First-principles data

crystal; space group; functional; Sc 3d projected DOS at the Fermi level (states/eV per Sc atom); Nb 4d projected DOS at the Fermi level (states/eV per Nb atom); Sn 5s projected DOS at the Fermi level (states/eV per Sn atom); Sn 5p projected DOS at the Fermi level (states/eV per Sn atom); C 2p projected DOS at the Fermi level (states/eV per C atom)
Sc2Nb4Sn3C3; C2/c; r2SCAN meta-GGA; 0.42; 0.81; 0.038; 0.21; 0.086